Calculated properties

We ran HSE06 ΔSCF on r²SCAN+rVV10 geometries on a C atom (bonded to 2 H, N and C; C-N 1.48 Å, C-C 1.52 Å) of intact adsorbed Hf(NEtMe)4 on surface-fluorinated (-111)-oriented monoclinic HfO2 (fluorine areal density 18.3 nm⁻²) (coverage 0.76 per nm²) (remark: not checked against measurements; the surface is metastable, as it has a lower form; a bond of the surface opens) and found that its core-level C 1s binding-energy shift (relative to C bonded to 2 H, N and C in gaseous Hf(NEtMe)4) is 1.66 eV.